Computed values

At the HSE06 hybrid DFT level, a complex of a Ge substitutional on Ga and a vacant Ga site in α-GaN (charge 0, spin 1, about C1 symmetry, nucleus: Ga with 4 N at 1.92 to 1.95 Å, 1.92 Å from the atom with the most spin, the higher in isotropic coupling's size of 2 such) shows a CQ(⁶⁹Ga) of 10.8 MHz, a η_EFG of 0.59, an integrated spin magnetization in the atom's Voronoi volume of -0.004 electrons, a s-orbital spin population in the atom's PAW sphere of -0.006 electrons, an integrated p spin density inside the atomic PAW sphere of -0.010 electrons and a Nd↑ − Nd↓ in the atom's PAW sphere of 0.010 electrons.